When Os at an interstitial site in diamond cubic elemental silicon (charge +1, spin 1/2, about D2d symmetry, nucleus: Si with 4 Si at 2.35 Å, 5.95 Å from the atom with the most spin, mean of 4 alike) is calculated with r2SCAN on HSE06 geometries (remark: sensitive to the k-mesh; the isotropic part lacks core polarization), the ²⁹Si isotropic hyperfine coupling constant is -9.14 MHz and the ²⁹Si anisotropic HFCC A_aniso (A∥ = A_iso + 2A_aniso) is -0.99 MHz. When an O atom (bonded to 1 Ga and 2 Zn; 2.88 Å from the defect) at an O vacancy holding one H (charge +1; as H on metal; the missing O was bonded to 1 In and 2 Zn; nearest metals Zn at 1.9 Å, In at 2.1 Å, Zn at 2.4 Å, Zn at 3.0 Å and Zn at 3.0 Å) in amorphous In-Ga-Zn oxide (In:Ga:Zn = 1:3:6) is calculated with r2SCAN (remark: such values missed their lab check; a learned potential made the glass; the sign means little, as η is near 1), the C_Q (e²qQ/h) of ¹⁷O is 1.98 MHz and the ηQ is 0.93. We ran r2SCAN with semicore states on a Ga atom (bonded to 4 O at 1.82 to 1.85 Å) in underdense amorphous InGaZnO4 of density 5.24 g/cm³ (pristine, quenched model 1) (remark: such values missed their lab check; a learned potential made the glass) and found that its quadrupole interaction constant C_Q of the ⁷¹Ga nucleus is 13.7 MHz. When a single Ru atom adsorbed on a suspended 2H-WS2 monolayer is calculated with rev-vdW-DF2 (remark: such values missed their lab check), the (+/0) defect level above the top of the valence band is 0.27 eV, the (+/0) defect level below the bottom of the conduction band is 1.59 eV, the (+1/0) transition level referenced to vacuum is -5.66 eV, the (0/-) defect level above the top of the valence band is 1.48 eV, the (0/-) defect level below the bottom of the conduction band is 0.39 eV and the (0/-1) transition level referenced to vacuum is -4.45 eV. When the reaction CoCp2* + H* → Co(Cp)* + CpH* on Al/Co-terminated CoAl(110) is calculated with harmonic transition-state theory on r2SCAN+rVV10//rev-vdW-DF2 (remark: the same calculation in rev-vdW-DF2 missed its lab check on barriers; the energy of spin polarization is rev-vdW-DF2's; may be too high, as its change with spin is borrowed; the path may rise further; a lower path, on which other bonds change too, may exist; only an estimate, as no saddle converged; the slab's lower magnetic state isn't used), the log10 kb (s⁻¹ per site, unit coverages) at 300 °C is -12.6. We ran r2SCAN+rVV10//rev-vdW-DF2 on the elementary step AlCl3* + CuI* → AlCl3I* + Cu* on Al-terminated θ-CuAl2(001) (remark: this method puts whole depositions too far uphill; the surface itself rearranges) and found that its reaction energy with each species adsorbed separately is 0.24 eV. We ran r2SCAN+rVV10 on 1,2,4-triazole adsorbed on amorphous HfO2 with 6.7 OH per nm² (1.19 nm² cell) (remark: one patch of a glass that a learned potential made) and found that its minimum N(molecule)–Hf(surface) distance is 2.46 Å, its minimum H(molecule)–O(surface) distance is 2.23 Å and its net Bader charge on the adsorbed molecule is 0.03 e. We ran r2SCAN+rVV10 on the band of the rock of CH3 bonded to N (mixed with the bend of CH bonded to two C and Hf; the 3rd highest in wavenumber of 3 such; 4 modes per cell) at the reacting site after the step O-H* + HfCp(NMe2)3 → O-Hf(C5H5)(NMe2)2* + HNMe2 on α-cristobalite SiO2(101) with 4.9 single silanols per nm² (1.6 nm² cell) (remark: the product may have lower forms) and found that its weight of the assigned motion in the band is 67 %. When the gas-phase bond fission B2H6 → 2 BH3 is calculated with CCSD(T)//ωB97X-D3(BJ) (remark: not checked against measurements), the D_0 is 1.62 eV. We ran r2SCAN with HSE06 band edges on Ta at an interstitial site in Dy2O3 (dysprosium sesquioxide) (Ia-3) (remark: a lower state may be missing; an unsure finite-size correction) and found that its E_ZPL (hole capture, initial charge +4) is 2.77 eV, its relaxation energy E_rel (hole capture, initial charge +4) is 1.15 eV, its average vibrational quantum for hole capture by a center of charge +4 is 58 meV, its HR factor S, lower limit (h⁺ capture, charge state +4) is 19.7, its classical nonradiative hole-trapping barrier (defect charge +4 before capture) is 0.57 eV and its emission FWHM at 300 K for hole capture in charge state +4 is 0.68 eV. When a free-standing brookite TiO2(001) slab with 6 cation layers (Miller indices referred to a 9.2 × 5.4 × 5.1 Å cell, clean surface) is calculated with one-shot HSE06 on r2SCAN+rVV10 orbitals and geometries (remark: not checked against measurements; these methods wrongly put other TiO2 phases below rutile), the total energy referenced to the bulk rutile structure (space group P42/mnm) is 202.4 meV per cation and the bulk transformation energy from rutile (P42/mnm) to the polymorph from which the slab was cut is -42.7 meV per cation. When the reaction B-O + NH3 → B-NH2 + H-O of one molecule with one B-O bond in borosilicate glass with four B to 15 Si (modelled as Si30B8O72) (at one 1.37 Å bond picked for a low transition state, with the attacked B bonded to 3 O, and the leaving O to 1 B and 1 Si at an angle of 124° to the bond, before the molecule comes) is calculated with r2SCAN+rVV10 (remark: the glass is a bond-switching model), the Bader effective charge of the B being attacked is 2.43 e and the Bader effective charge of the departing O atom is -1.62 e. When the initial uptake of (cyclopentadienyl)tris(dimethylamido)hafnium after the inhibitor iodoethane (100 Pa; a layer with a one-molecule gap in each cell wherever it stays) on bare Cu(111) vs. a-HfO2 (6.7 OH/nm²) (precursor partial pressure 10 Pa) is calculated with transition-state theory on rev-vdW-DF2//r2SCAN+rVV10 (no better than guessing on published processes) (remark: this method missed its lab check on sticking probabilities; first steps on ideal surfaces, not a film's selectivity; one patch of a glass that a learned potential made; this approach missed its lab check on selectivity), the orders of magnitude by which uptake on Cu(111) is faster than on HfO2 at 150 °C is -1.6, the orders of magnitude by which uptake on Cu(111) is faster than on HfO2 at 250 °C is -2.5 and the orders of magnitude by which uptake on Cu(111) is faster than on HfO2 at 350 °C is -2.8. We ran r2SCAN on Ir on Al's site in α-Al2O3 (R-3c) (net spin 0 μB at charge 0 and 1 μB at charge -1) (remark: this method missed its lab check) and found that its (0/-) defect level above the top of the valence band is 5.59 eV and its (0/-) defect level below the bottom of the conduction band is 1.56 eV. When a freestanding (111)-oriented monoclinic ZrO2 (P21/c) thin film with a thickness of 2 cation layers (in-plane lattice constants optimized, areas taken before relaxation, unpassivated) is calculated with r2SCAN+rVV10 (remark: not checked against measurements; the film left that phase as it relaxed, and what it became depends on the search), the average bond length d_avg in cation layer 1 from the surface (mean of both sides of the slab) is 2.157 Å. We ran transition-state theory on optB88-vdW//r2SCAN+rVV10 on the reaction RuO4 → RuO3* + O* at a full inhibitor layer of benzotriazole (bound by benzotriazole → C6H4N3* + ½ H2; 4.7 per nm²), less one molecule per cell, on clean Cu(111) (10 Pa gas pressure, 1.48 nm² cell) (remark: not checked against measurements; from a constrained structure, not a true saddle; its electronic state is in doubt; the adsorbed precursor is ionized, so this holds only at about one per cell; the inhibitors move aside, over an unknown barrier; the rate leaves out the wait in a deeper state, so may be far too fast; the top may be a constrained point on the way into the layer; with estimated vibrations) and found that its log10 of the rate constant from the adsorbed state in s⁻¹ at 250 °C is 9.5. We ran PBE0-D3(BJ)//ωB97X-D3(BJ) on gaseous ZnCl2(NHMe2) (name: dichloro(dimethylamine)zinc) (remark: not checked against measurements) and found that its vertical ionisation energy (VIE) is 9.87 eV, its ionization energy (adiabatic, cation in loosely held pieces) is 8.71 eV, its adiabatic electron affinity (EA_a) is 0.46 eV and its VDE of the anion is 1.75 eV. When In-doped tetragonal (P42/nmc) Hf0.5Zr0.5O2 with In on 12.5% of cation sites and compensating vacancies on 3.12% of O sites (zero stress, one Hf14Zr14In4O62 special quasirandom structure (SQS)) is calculated with LDA (remark: the same calculation in r2SCAN+rVV10 missed its lab check), the energy difference from the polar Pca2_1 phase, E − E(Pca2_1) is -2.1 meV per formula unit. When MoO2F2 + HCl → MoO2ClF + HF (gas-phase protonolysis) is calculated with transition-state theory with Eckart tunneling on r2SCAN-D4//ωB97X-D3(BJ) (remark: the same calculation in ωB97M-V missed its lab check on rates), the log10 of the bimolecular rate constant in cm³/(molecule·s) at 100 °C (high-pressure limit) is -17.2, the log10 of the bimolecular rate constant in cm³/(molecule·s) at 200 °C (high-pressure limit) is -16.3, the log10 of the bimolecular rate constant in cm³/(molecule·s) at 300 °C (high-pressure limit) is -15.8 and the log10 of the bimolecular rate constant in cm³/(molecule·s) at 400 °C (high-pressure limit) is -15.3. When the reaction [C6H6N]* + AlMe3 → Me* + [C6H6N]AlMe2* (AlMe3 = trimethylaluminium) at a full inhibitor layer of aniline (bound by aniline → C6H6N* + ½ H2; 1.9 per nm²) on clean Ru(0001) (10 Pa gas pressure, 1.57 nm² cell) is calculated with transition-state theory on optB88-vdW//r2SCAN+rVV10 (remark: not checked against measurements; a higher saddle may lie on the way; from a constrained structure, not a true saddle; with estimated vibrations), the log10 of the rate constant from the adsorbed state in s⁻¹ at 250 °C is 8.7. When Cl atom adsorbed on an otherwise clean β-Si3N4(0001) slab (coverage of 0.67 × 10¹⁴ cm⁻²) is calculated with r2SCAN+rVV10 (remark: not checked against measurements; the surface is metastable, as it has a lower form), the adsorption energy E_ads (negative = exothermic) is -3.31 eV and the energy of adsorption from half an isolated Cl2 molecule is -2.00 eV. We ran r2SCAN on an O atom (bonded to 1 In, 1 Ga and 1 Zn; to 1 In, 1 Ga and 2 Zn without the defect; 2.65 Å from the defect) at an O vacancy holding two H (charge 0; as two H on metals; the missing O was bonded to 1 In, 1 Ga and 1 Zn; nearest metals Zn at 1.5 Å, Ga at 2.0 Å, In at 2.2 Å, Ga at 2.8 Å and Zn at 3.7 Å) in amorphous InGaZnO_x (In/Ga/Zn molar ratio 2/1/1) (remark: such values missed their lab check; a learned potential made the glass) and found that its C_Q (e²qQ/h) of ¹⁷O is 4.12 MHz and its ηQ is 0.18. We ran RPBE//rev-vdW-DF2 on atomic F on F-precovered Rh(111) (13.9 F/nm²) (A = 1.01 nm²) (remark: the same calculation in rev-vdW-DF2 missed its lab check on clean surfaces) and found that its E_ads (negative if bound) is -0.92 eV and its weakening of adsorption relative to the clean surface (positive if weaker) is 2.31 eV. When the gas-phase reaction RuOF → RuF + O is calculated with a collision-limit estimate on PBE0-D3(BJ) with Lindemann falloff (remark: not checked against measurements; a ground state's spin is unsure; spin-orbit coupling is treated only roughly), the decadic logarithm of the maximum rate coefficient in s⁻¹ at 300 °C in 100 Pa of N2 is -34.7.